{"formula": "an isolated pair of neutral Rb and Ba atoms", "case": "lowest electronic state found", "xc": "scalar-relativistic r²SCAN", "highest occupied orbital energy (1.4 Å apart) [eV]": -3.04, "highest occupied orbital energy (1.5 Å apart) [eV]": -2.63, "highest occupied orbital energy (1.6 Å apart) [eV]": -2.69, "highest occupied orbital energy (1.8 Å apart) [eV]": -2.16, "highest occupied orbital energy (2 Å apart) [eV]": -1.99, "highest occupied orbital energy (2.2 Å apart) [eV]": -2.05}
{"formula": "InGaZnO₄ in the amorphous phase", "case": "O atom (bonded to 3 In and 1 Zn; 3.44 Å from the defect) at an O vacancy holding one H (charge +1; as H on metal; the missing O was bonded to 1 In, 1 Ga and 1 Zn; nearest metals Ga at 2.0 Å, Zn at 2.0 Å, In at 2.5 Å, Zn at 3.2 Å and In at 3.4 Å)", "xc": "r²SCAN", "remark": "such values missed their lab check; a learned potential made the glass", "quadrupole coupling C_Q of ¹⁷O [MHz]": 4.31, "field-gradient asymmetry η": 0.35}
{"formula": "amorphous SiBCN with 8 at.% H (Si₂₈B₂₄N₅₄C₈H₁₀ model)", "case": "one Ne atom, migration saddle point at a single cell's bottleneck, within a ring of 8 Si, 3 B and 11 N, nearest atom of the unperturbed glass 1.97 Å from the center, Ne–H the shortest contact at 2.06 Å", "xc": "r²SCAN+rVV10", "remark": "the glass is a bond-switching model", "harmonic wavenumber of the guest with the glass held still (highest mode) [cm-1]": 280, "harmonic wavenumber of the guest with the glass held still (2nd highest mode) [cm-1]": 160}
{"formula": "gas-phase reaction Si(CH3)2(N(CH3)2)2 + cyclo[OSiH2OSiH2OSiH2] → Si(CH3)2(N(CH3)2)(OSiH2OSiH2OSiH2N(CH3)2)", "case": "second reactant: a molecular model of a siloxane ring of three Si; surface modeled: silica", "xc": "transition-state theory with Eckart tunneling on r²SCAN-D4//ωB97X-D3(BJ)", "remark": "not checked against measurements", "log10 of the rate constant in cm³ molecule⁻¹ s⁻¹ (100 °C, high-pressure limit)": -26.6, "log10 of the rate constant in cm³ molecule⁻¹ s⁻¹ (200 °C, high-pressure limit)": -24.7, "log10 of the rate constant in cm³ molecule⁻¹ s⁻¹ (300 °C, high-pressure limit)": -23.4, "log10 of the rate constant in cm³ molecule⁻¹ s⁻¹ (400 °C, high-pressure limit)": -22.4}
{"formula": "amorphous TiO₂ with 4.1 OH/nm²", "case": "reaction O-H* + Ti(NMe2)4 → O-Ti(NMe2)3* + HNMe2 (Ti(NMe2)4 = tetrakis(dimethylamido)titanium) at a full inhibitor layer of bis(dimethylamino)dimethylsilane (bound by SiMe2(NMe2)2 + H* → SiC4H12N* + C2H7N; 2.0 per nm²), cell footprint 1.46 nm², gas pressure set to 10 Pa", "xc": "transition-state theory on HSE06-D3(BJ)//r²SCAN+rVV10", "remark": "not checked against measurements; one patch of a glass that a learned potential made; with estimated vibrations", "Arrhenius activation energy of the reaction from the adsorbed state (250 °C) [eV]": 0.63, "log10 of the rate constant of the reaction from the adsorbed state in s⁻¹ (250 °C)": 2.8, "log10 of the reverse rate constant in s⁻¹ (250 °C)": 10.6, "log10 of the reaction probability per collision (250 °C)": -7.6}
{"formula": "Lu-substituted polar orthorhombic HfO₂ with Lu on 18.8% of cation sites and 4.69% of the O sites vacant to compensate it", "case": "zero stress, single Hf₂₆Lu₆O₆₁ SQS cell, homogeneous polarization switching with polar and spacer layers interchanged", "xc": "r²SCAN", "remark": "not checked against measurements; the polar phase is strongly distorted; a more distorted form of the stress-free polar phase is lower", "switching barrier [meV per formula unit]": 65.3, "energy of the reversed state relative to the start, with the dopants left in place [meV per formula unit]": 62.3, "spontaneous polarization (half the charge switched along c) [μC/cm²]": 34.1}
{"formula": "hydroxylated (0001) surface of α-Al₂O₃ at a bridging OH coverage of 15.3 nm⁻²", "case": "band of the O-H stretch of hydrogen-bonded OH bonded to two Al and Hf (2 modes per cell) at the reacting site before the step O-HfCl3* + H2O → O-HfCl2(OH)* + HCl (earlier: HfCl4 binds at O-H and loses Cl as HCl), cell covering 1.4 square nanometres", "xc": "r²SCAN+rVV10", "remark": "such values missed their lab check in r2SCAN+rVV10", "harmonic wavenumber (intensity-weighted mean) [cm-1]": 3385, "harmonic wavenumber with D in place of H [cm-1]": 2465}
{"formula": "reaction SiOI₂(g) + e⁻ → SiI₂⁻(g) + O(g)", "xc": "r²SCAN-D4//ωB97X-D3(BJ)", "remark": "not checked against measurements", "thermochemical threshold energy at 0 K [eV]": 3.73}
{"formula": "polar orthorhombic (Pca21) Hf₀.₅Zr₀.₅O₂ with Si on 3.12% of the cation sites", "case": "stress-free, one Zr₁₆Hf₁₅SiO₆₄ SQS, homogeneous ferroelectric reversal along the tetragonal-mediated path", "xc": "LDA", "remark": "not checked against measurements", "switching barrier [meV per formula unit]": 31.3, "energy of the reversed state relative to the start, with the dopants left in place [meV per formula unit]": 0.2, "spontaneous polarization (half the charge switched along c) [μC/cm²]": 53.0}
{"formula": "(101)-oriented alpha-cristobalite SiO₂ with 4.9 surface NH₂ sites per nm²", "case": "band of the Si-N stretch of NH2 bonded to Si (mixed with the motion of the slab's own bonds; one mode per cell) at the reacting site before the step N-H* + SiMe3(NMe2) → N-SiMe3* + HNMe2, cell covering 1.6 square nanometres", "xc": "r²SCAN+rVV10", "remark": "not checked against measurements; one of several forms of this termination", "infrared intensity (per cell, field normal to the surface) [km/mol]": 54}
{"formula": "diamond cubic Si", "sg": "Fd3̄m, no. 227", "case": "substitutional Sb atom (Sb_Si), charge state +1, free-carrier scattering neglected, defect concentration 1 × 10²⁰ cm⁻³", "xc": "PBEsol (partly with r²SCAN force constants) + T-matrix and Boltzmann transport", "remark": "the same calculation in r2SCAN missed its lab check on dopants that give free carriers", "mean phonon-defect scattering rate from the mass change alone (1 THz) [ns⁻¹]": 0.45, "mean phonon-defect scattering rate from the mass change alone (1.5 THz) [ns⁻¹]": 3.4, "mean phonon-defect scattering rate from the mass change alone (2 THz) [ns⁻¹]": 24, "mean phonon-defect scattering rate from the mass change alone (3 THz) [ns⁻¹]": 150, "mean phonon-defect scattering rate from the mass change alone (4 THz) [ns⁻¹]": 53, "mean phonon-defect scattering rate from the mass change alone (6 THz) [ns⁻¹]": 50}
{"formula": "O vacancy decorated with 2 F atoms near the amorphous HfO₂/amorphous In₂O₃ interface", "case": "0.0 Å into the a-HfO₂ from interface 1", "xc": "HISS", "remark": "one site in one model; a lower structure may be missing; includes a wider rearrangement of the stack; not checked against measurements", "passivation reaction energy (negative if exothermic) exchanging atoms with F2 molecules (Fermi level at mid-gap of amorphous In2O3) [eV]": -5.90, "passivation reaction energy (negative if exothermic) from 2 HF, releasing H2 (Fermi level at mid-gap of amorphous In2O3) [eV]": 0.18}
{"formula": "Si₃N₄ glass", "case": "one H2 molecule, saddle-point configuration at one amorphous cell's bottleneck, nearest atom 1.38 Å from the bottleneck center in the gas-free matrix, minimum penetrant–matrix distance H–N 1.92 Å", "xc": "r²SCAN+rVV10", "remark": "a learned potential made the glass; for the intact gas, which may also react with the glass; the gas reacts beyond the saddle", "harmonic wavenumber of the guest with the glass held still (highest mode) [cm-1]": 4250, "harmonic wavenumber of the guest with the glass held still (2nd highest mode) [cm-1]": 1310, "harmonic wavenumber of the guest with the glass held still (3rd highest mode) [cm-1]": 980, "harmonic wavenumber of the guest with the glass held still (4th highest mode) [cm-1]": 820, "harmonic wavenumber of the guest with the glass held still (5th highest mode) [cm-1]": 470}
{"formula": "hexagonal La₂O₃", "sg": "P3̄m1, no. 164", "case": "F–vacancy defect pair (F_O–V_La), charge state -2, at the O site coordinated by 4 La at 2.37–2.45 Å", "xc": "r²SCAN", "remark": "such values missed their lab check", "initial-state O 1s binding-energy shift from the perfect crystal (one atom 2.9 Å from the defect's centre) [eV]": -0.46, "initial-state O 1s binding-energy shift from the perfect crystal (one atom 3.0 Å from the defect's centre) [eV]": -0.46, "initial-state O 1s binding-energy shift from the perfect crystal (mean over 2 atoms 3.1 Å from the defect's centre) [eV]": -0.56, "initial-state O 1s binding-energy shift from the perfect crystal (one atom 3.2 Å from the defect's centre) [eV]": -0.48, "initial-state O 1s binding-energy shift from the perfect crystal (mean over 2 atoms 3.6 Å from the defect's centre) [eV]": -0.15, "initial-state O 1s binding-energy shift from the perfect crystal (one atom 3.8 Å from the defect's centre) [eV]": -0.11}
{"formula": "a-InZnO (In:Zn = 1:2)", "case": "Zn atom (bonded to 5 O; 3.62 Å from the defect) at an O vacancy holding two H (charge 0; as two H on metals; the missing O was bonded to 2 In and 2 Zn; nearest metals Zn at 1.9 Å, In at 2.1 Å, In at 2.2 Å, Zn at 3.0 Å and Zn at 3.3 Å)", "xc": "HSE06 on r²SCAN geometries", "remark": "such values missed their lab check; a learned potential made the glass", "quadrupole coupling C_Q of ⁶⁷Zn [MHz]": 21.6}
{"formula": "monoclinic HfO2", "sg": "P21/c", "case": "La on Hf's site next to interstitial H, net spin 1 μB at charge +1 and 0 μB at charge 0, in a metastable form at charge 0", "xc": "r²SCAN", "remark": "one charge would lose its carrier to a band", "mass-weighted displacement ΔQ between the charge states (+1/0) [amu^½ Å]": 3.21, "largest displacement of an atom between the charge states (+1/0) [Å]": 0.17}
{"formula": "gaseous Ge(CF3)Cl3", "xc": "PBE0-D3(BJ)", "dipole moment [D]": 0.28, "HOMO energy [eV]": -9.61, "calculated HOMO-LUMO gap [eV]": 7.56, "zero-point energy [kJ/mol]": 48.5, "standard entropy at 298 K [J/(mol K)]": 413, "harmonic wavenumber of the strongest infrared band [cm-1]": 1182}
{"formula": "lone Bi adatom on a suspended 1H-MoS₂ sheet, one layer thick, with a 21.8° tilt boundary of pentagons and heptagons with S-S bonds", "xc": "r²SCAN+rVV10", "remark": "not checked against measurements; assumes that the spin changes freely", "barrier to pass through the sheet from where it lands [eV]": 2.64}
{"formula": "CHCHCHCCCHO on Mo(110)", "xc": "r²SCAN+rVV10//rev-vdW-DF2", "remark": "the same calculation in rev-vdW-DF2 missed its lab check", "formation energy (against CH4(g), H2O(g) and H2(g)) [eV]": 4.79}
{"formula": "H-covered Si(001)-2×1", "case": "reaction Si2H6(g) + H* → Si2H5* + H2(g) (exchange with a surface group; the molecule's Si atom gives one of its own H atoms to the leaving group, and takes the surface's) at a surface Ge atom next to Ge, 2.36 nm² cell", "xc": "transition-state theory on HSE06-D3(BJ)//r²SCAN+rVV10", "remark": "not checked against measurements", "log10 of the rate constant of crossing the barrier in s⁻¹ (from the adsorbed state, 800 °C)": 3.7, "log10 of the rate constant of crossing the barrier in s⁻¹ (from the adsorbed state, 1000 °C)": 5.3}
{"formula": "gas-phase electron-impact dissociative ionization e + AlH(OH₂) → AlH⁺ + H₂O + 2e", "xc": "r²SCAN-D4//ωB97X-D3(BJ)", "remark": "not checked against measurements; a structure keeps a stray imaginary mode", "thermochemical threshold energy at 0 K [eV]": 8.45}
{"formula": "gaseous SiMe3(Me-amd)", "case": "name: (N,N'-dimethylacetamidinato)trimethylsilane", "xc": "ωB97X-D3(BJ)", "shortest Si-C distance (center to ligand) [Å]": 1.868, "longest Si-C distance (center to ligand) [Å]": 1.881, "shortest Si-N distance (center to ligand) [Å]": 1.778, "longest Si-N distance (center to ligand) [Å]": 2.780, "smallest C-Si-C angle [degrees]": 107, "largest C-Si-C angle [degrees]": 112}
{"formula": "single gas-phase pair of neutral P and Cd atoms", "case": "lowest electronic state found, classical scattering, repulsive part of the potential, vs. center-of-mass energy", "xc": "scalar-relativistic CCSD(T)", "remark": "not checked against measurements; a point of its curve is missing", "momentum-transfer cross section (at 100 eV) [Å²]": 3.82, "momentum-transfer cross section (at 300 eV) [Å²]": 2.35}
{"formula": "amorphous In-Ga-Zn oxide (In:Ga:Zn = 3:1:2)", "case": "In atom (neighbours O at 2.06, 2.10, 2.13 and 2.19 Å; nearest metal Ga at 2.78 Å; 1.98 Å from the defect) at an O vacancy (charge +1; the missing O was bonded to 1 In, 1 Ga and 2 Zn; nearest metals Ga at 1.8 Å, In at 2.0 Å, Zn at 2.6 Å, Zn at 2.8 Å and Zn at 2.9 Å)", "xc": "LAK on r²SCAN geometries", "remark": "not checked against measurements; a learned potential made the glass; the structure isn't a minimum in HSE06; the isotropic part lacks core polarization; this form is never the stable one in HSE06", "isotropic ¹¹⁵In hyperfine coupling [MHz]": 789, "principal ¹¹⁵In hyperfine value (smallest in size) [MHz]": 719, "principal ¹¹⁵In hyperfine value (middle in size) [MHz]": 732, "principal ¹¹⁵In hyperfine value (largest in size) [MHz]": 917}
{"formula": "SiO2 on Si(001) under 1.5% biaxial tension", "case": "O atom (bonded to 2 Si at 1.63 to 1.64 Å with an angle of 133°; 2.5 Å from the defect's centre; 2.8 Å into the amorphous SiO2 from the interface) at an O vacancy (charge 0; 2.6 Å into the amorphous SiO2 from the interface) in a stack", "xc": "PBEsol ΔSCF on HSE06 geometries", "remark": "atoms' shifts narrowly missed their lab check; one small model of the interface", "core-level O 1s binding-energy shift (relative to the same atom without the defect) [eV]": -0.32, "initial-state part of the O 1s shift (relative to the same atom without the defect) [eV]": -0.07, "final-state (screening) part of the O 1s shift (relative to the same atom without the defect) [eV]": -0.25}
{"formula": "Y-substituted polar orthorhombic Hf₀.₅Zr₀.₅O₂ with Y on 6.25% of cation sites and 1.56% of the O sites vacant to compensate it", "case": "biaxially strained (0%) (111) film, single Hf₁₅Zr₁₅Y₂O₆₃ SQS, coherent polarization reversal, O-crossing path through Pbcm (cation planes traversed)", "xc": "PBEsol", "remark": "the same calculation in r2SCAN+rVV10 missed its lab check; real films switch at far lower fields", "intrinsic coercive field from the path's steepest slope (forward) [MV/cm]": 18.0, "intrinsic coercive field from the path's steepest slope (backward) [MV/cm]": 17.0}
{"formula": "V_N defect in the interface region of SiO₂ on GaN(11̄00)", "case": "1.8 Å inside the GaN layer from interface no. 2, 4-fold Ga coordination", "xc": "r²SCAN", "remark": "one site in one model; the defect moves or rebonds away from this site; a charge may be bound only by the small cell; the same calculation in HSE06 missed its lab check", "effective correlation energy U (charge +2) [eV]": 1.30, "effective correlation energy U (charge +1) [eV]": 3.62}
{"formula": "solid Co(C12H20P)(acac) (C12H20P has SMILES CC(C)(C)c1ccc(C(C)(C)C)[p-]1)", "case": "P1̄ phase, molecular solid, 2 formula units in each primitive cell", "xc": "PBE0-D4//rev-vdW-DF2", "remark": "the same calculation in rev-vdW-DF2 missed its lab check on differences between like compounds", "static sublimation energy (no vibrations) [kJ/mol]": 110.9, "sublimation enthalpy at 298 K (estimated as the static energy minus 2RT) [kJ/mol]": 105.9, "D4 dispersion part of the static sublimation energy [kJ/mol]": 126.3}
{"formula": "B2 ScAl", "sg": "Pm-3m", "xc": "r²SCAN+rVV10//rev-vdW-DF2", "remark": "counts from a magnetic state of an element, which rev-vdW-DF2 finds nonmagnetic", "harmonic enthalpy of formation at 298 K [eV/atom]": -0.487}
{"formula": "reaction Ni(tmeda)(C2H5)Cl* → Ni(tmeda)(C2H4)Cl* + H* on Al/Ni-terminated NiAl(110)", "case": "tmeda: tetramethylethylenediamine", "xc": "harmonic transition-state theory on rev-vdW-DF2", "remark": "this method missed its lab check on barriers; a bond is so stretched that an adsorbate may be little more than its pieces", "log10 of the backward rate constant in s⁻¹ (300 °C, per site at unit coverages)": -3.4}
{"formula": "amorphous HfO2 on amorphous In3GaZn2O8", "case": "Hf atom (bonded to 6 O at 2.02 to 2.25 Å; 0.1 Å into the amorphous In3GaZn2O8 from the interface) in a stack", "xc": "HSE06", "remark": "one small model of the interface", "intrinsic-atomic-orbital (IAO) charge of Hf (ground state) [e]": 1.62}
{"formula": "the aqueous cleavage of the Si-N bond of Si(OH)3-N(SiH3)2 (a cluster model of silicon nitride) by OH⁻ with N(CH3)4⁺", "case": "3 further explicit waters, etchant at 1 mol/L, its parts already together, associative path", "xc": "ωB97M-V/SMD//B3LYP-D4", "remark": "this method missed its lab check", "Gibbs energy of the reactant complex relative to the separated reactants (25 °C) [kJ/mol]": -20.9, "Gibbs energy of the first transition state relative to the separated reactants (Si-O forms, 25 °C) [kJ/mol]": 33.3, "Gibbs energy of the intermediate relative to the separated reactants (adduct, 25 °C) [kJ/mol]": 0.0, "Gibbs energy of the second transition state relative to the separated reactants (Si-N breaks and H transfer, 25 °C) [kJ/mol]": 40.8, "Gibbs energy of the product complex relative to the separated reactants (25 °C) [kJ/mol]": -47.1}